Simulation summary

HSE06 predicts that BaHgPF (P4/nmm) has a calculated direct band gap of 0.34 eV.